First-principles data

an isolated pair of neutral Ga and Br atoms, lowest electronic state found, spin-unrestricted
functional: scalar-relativistic r2SCAN
net number of unpaired spins (2 Å apart): 0.00

isolated system of one neutral chromium atom and one neutral barium atom, unrestricted formalism, lowest electronic state obtained
functional: scalar-relativistic MP2
remark: less sure, as one determinant describes the pair poorly; unlike r2SCAN's
net number of unpaired spins (1.8 Å apart): 0.00

free pair of neutral selenium atoms, unrestricted formalism, lowest electronic state obtained
functional: scalar-relativistic r2SCAN
net number of unpaired spins (2 Å apart): 2

an isolated pair of neutral Ne and Pb atoms, lowest electronic state found, spin-unrestricted
functional: scalar-relativistic r2SCAN
net number of unpaired spins (2 Å apart): 2
net number of unpaired spins (2.2 Å apart): 2
net number of unpaired spins (2.4 Å apart): 2
net number of unpaired spins (2.6 Å apart): 2
net number of unpaired spins (2.8 Å apart): 2

isolated system of one neutral sulfur atom and one neutral mercury atom, unrestricted formalism, lowest electronic state obtained
functional: scalar-relativistic r2SCAN
remark: spin-contaminated, so the true ground state's may differ
net number of unpaired spins (0.6 Å apart): 0.00
net number of unpaired spins (0.7 Å apart): 0.00

isolated system of one neutral argon atom and one neutral ruthenium atom, unrestricted formalism, lowest electronic state obtained
functional: scalar-relativistic r2SCAN
net number of unpaired spins (2.2 Å apart): 4
net number of unpaired spins (2.4 Å apart): 4
net number of unpaired spins (2.6 Å apart): 4
net number of unpaired spins (2.8 Å apart): 4
net number of unpaired spins (3 Å apart): 4
net number of unpaired spins (3.25 Å apart): 4

isolated system of one neutral chromium atom and one neutral silver atom, unrestricted formalism, lowest electronic state obtained
functional: scalar-relativistic CCSD(T)
remark: unlike r2SCAN's
net number of unpaired spins (1.3 Å apart): 1

isolated system of one neutral beryllium atom and one neutral barium atom, unrestricted formalism, lowest electronic state obtained
functional: scalar-relativistic r2SCAN
net number of unpaired spins (0.4 Å apart): 2
net number of unpaired spins (0.45 Å apart): 2
net number of unpaired spins (0.6 Å apart): 4
net number of unpaired spins (0.7 Å apart): 2
net number of unpaired spins (0.8 Å apart): 2
net number of unpaired spins (0.9 Å apart): 2

an isolated pair of neutral Ne and Co atoms, lowest electronic state found, spin-unrestricted
functional: scalar-relativistic r2SCAN
net number of unpaired spins (0.45 Å apart): 1
net number of unpaired spins (0.5 Å apart): 1
net number of unpaired spins (0.6 Å apart): 1
net number of unpaired spins (0.7 Å apart): 1
net number of unpaired spins (0.8 Å apart): 1
net number of unpaired spins (0.9 Å apart): 1

an isolated pair of neutral Cu and Os atoms, lowest electronic state found, spin-unrestricted
functional: scalar-relativistic r2SCAN
net number of unpaired spins (0.35 Å apart): 1
net number of unpaired spins (0.4 Å apart): 1
net number of unpaired spins (0.45 Å apart): 1
net number of unpaired spins (0.5 Å apart): 1
net number of unpaired spins (0.7 Å apart): 1
net number of unpaired spins (0.8 Å apart): 3

an isolated pair of neutral I and Au atoms, lowest electronic state found, spin-unrestricted
functional: scalar-relativistic r2SCAN
net number of unpaired spins (1.1 Å apart): 0.00
net number of unpaired spins (1.2 Å apart): 0.00
net number of unpaired spins (1.3 Å apart): 0.00
net number of unpaired spins (1.4 Å apart): 0.00
net number of unpaired spins (1.5 Å apart): 0.00
net number of unpaired spins (1.6 Å apart): 0.00

isolated system of one neutral yttrium atom and one neutral mercury atom, unrestricted formalism, lowest electronic state obtained
functional: scalar-relativistic LDA
remark: unlike r2SCAN's
net number of unpaired spins (0.7 Å apart): 1
net number of unpaired spins (2.4 Å apart): 1

isolated system of one neutral magnesium atom and one neutral strontium atom, unrestricted formalism, lowest electronic state obtained
functional: scalar-relativistic r2SCAN
net number of unpaired spins (2.6 Å apart): 2
net number of unpaired spins (2.8 Å apart): 2
net number of unpaired spins (3 Å apart): 0.00
net number of unpaired spins (3.25 Å apart): 0.00
net number of unpaired spins (3.5 Å apart): 0.00
net number of unpaired spins (3.75 Å apart): 0.00

an isolated pair of neutral C and N atoms, lowest electronic state found, spin-unrestricted
functional: scalar-relativistic r2SCAN
net number of unpaired spins (0.05 Å apart): 1
net number of unpaired spins (0.07 Å apart): 1
net number of unpaired spins (0.1 Å apart): 1
net number of unpaired spins (0.125 Å apart): 1
net number of unpaired spins (0.15 Å apart): 1
net number of unpaired spins (0.2 Å apart): 1

isolated system of one neutral niobium atom and one neutral thallium atom, unrestricted formalism, lowest electronic state obtained
functional: scalar-relativistic r2SCAN
remark: spin-contaminated, so the true ground state's may differ
net number of unpaired spins (0.35 Å apart): 0.00
net number of unpaired spins (0.45 Å apart): 2
net number of unpaired spins (0.5 Å apart): 2
net number of unpaired spins (1.2 Å apart): 2

isolated system of one neutral manganese atom and one neutral arsenic atom, unrestricted formalism, lowest electronic state obtained
functional: scalar-relativistic Hartree-Fock
remark: unlike r2SCAN's
net number of unpaired spins (1.5 Å apart): 6

isolated system of one neutral barium atom and one neutral lutetium atom, unrestricted formalism, lowest electronic state obtained
functional: scalar-relativistic Hartree-Fock
remark: unlike r2SCAN's
net number of unpaired spins (2.6 Å apart): 1
net number of unpaired spins (2.8 Å apart): 1

isolated system of one neutral xenon atom and one neutral tungsten atom, unrestricted formalism, lowest electronic state obtained
functional: scalar-relativistic Hartree-Fock
remark: unlike r2SCAN's
net number of unpaired spins (0.6 Å apart): 2
net number of unpaired spins (1.3 Å apart): 4
net number of unpaired spins (1.4 Å apart): 4
net number of unpaired spins (2 Å apart): 6

isolated system of one neutral nitrogen atom and one neutral bismuth atom, unrestricted formalism, lowest electronic state obtained
functional: scalar-relativistic r2SCAN
net number of unpaired spins (0.5 Å apart): 2
net number of unpaired spins (0.6 Å apart): 2
net number of unpaired spins (0.7 Å apart): 2
net number of unpaired spins (0.8 Å apart): 2
net number of unpaired spins (0.9 Å apart): 2
net number of unpaired spins (1 Å apart): 2

isolated system of one neutral magnesium atom and one neutral calcium atom, unrestricted formalism, lowest electronic state obtained
functional: scalar-relativistic r2SCAN
net number of unpaired spins (0.125 Å apart): 2
net number of unpaired spins (0.15 Å apart): 2
net number of unpaired spins (0.25 Å apart): 0.00
net number of unpaired spins (0.3 Å apart): 0.00
net number of unpaired spins (0.35 Å apart): 0.00
net number of unpaired spins (0.4 Å apart): 0.00

isolated system of one neutral ruthenium atom and one neutral tin atom, unrestricted formalism, lowest electronic state obtained
functional: scalar-relativistic Hartree-Fock
remark: unlike r2SCAN's
net number of unpaired spins (2 Å apart): 0.00
net number of unpaired spins (2.2 Å apart): 0.00

free pair of neutral boron atoms, unrestricted formalism, lowest electronic state obtained
functional: scalar-relativistic r2SCAN
net number of unpaired spins (0.25 Å apart): 0.00
net number of unpaired spins (0.3 Å apart): 0.00
net number of unpaired spins (0.35 Å apart): 0.00
net number of unpaired spins (0.4 Å apart): 0.00
net number of unpaired spins (0.45 Å apart): 0.00
net number of unpaired spins (0.5 Å apart): 0.00